- Lu4ScAl5 [P4/mmm]: DFT-PBEsol heat of formation -0.40 eV per atom
- orthorhombic MgLi₂Cl₄ [Cmmm]: RS-DDH computed electronic band gap 8.77 eV
- tetragonal RuTa₈ [I4/mmm]: DFT-r2SCAN average DOS within approximately ±0.2 eV of the Fermi level 0.915 states/eV per atom
- tetragonal Y₄SiSe₃ [I4/mmm]: PET-OMat-S (machine-learned potential) incompressibility 72 GPa
- In3Al4P4Sb3 [R3m]: MACE-MPA-0 (machine-learned potential) polycrystalline shear modulus in the Voigt-Reuss-Hill approximation 19.46 GPa, aggregate Young's modulus Y (VRH) 52.78 GPa, single-crystal elastic constant C11 91.29 GPa, single-crystal elastic constant C12 45.09 GPa, single-crystal elastic constant C13 43.81 GPa, single-crystal elastic constant C33 103.8 GPa
- tetragonal Ga₂Y₂Ge₂N [I4/mmm]: PET-OMAD-S (machine-learned potential) cell volume per atom 18.2 Å³ per atom
- monoclinic Lu₄Y₃GdO₁₂ [Pm]: DFT-HSE06 (remark: doubtful: it includes the strain energy of another functional's geometry) heat of formation -3.61 eV per atom
- CaRh2S6 [P-31m]: PBEsol+DMFT maximum PM-phase persistent d-shell moment 0.031 Bohr magnetons, largest instantaneous d-shell magnetic moment 1.233 Bohr magnetons, effective mass enhancement 1.027
- hexagonal NiSrO₃ [P6₃/mmc], +2.4% biaxial strain in (112̄0), no Poisson relaxation: r²SCAN+SOC (remark: doubtful) reciprocal of the direction-averaged inverse hole effective mass 3.940 m_0
- tetragonal Co₄NbTi [P4₁22]: PET-OMat-S (machine-learned potential) polycrystalline shear modulus in the Voigt-Reuss-Hill approximation 104.5 GPa, aggregate Young's modulus Y (VRH) 266.1 GPa, maximum zone-centre phonon frequency ω_max of the modelled cell 358.2 1/cm, E − E(F4̄3m ordering) 3.934 meV per atom, Poisson's ratio (Voigt–Reuss–Hill average) 0.273, longitudinal sound speed in the polycrystalline material 6.319 km s⁻¹
- tetragonal Ni₄CoY₂Si₃ [P4̄m2], +2% strain applied along the [100] axis: DFT (LDA) average DOS within approximately ±0.2 eV of the Fermi level 0.862 states/eV per atom, electron spin polarization in an energy window around EF -20.66 %, highest spin moment of any atom 1.370 Bohr magnetons
- tetragonal Al₈Ru₂Ni₃Rh₃ [P4mm]: DFT-r2SCAN average DOS within approximately ±0.4 eV of the Fermi level 0.289 states/eV per atom, total energy with respect to the P4/mmm configuration with 50% unlike-atom pairs -7.185 meV per atom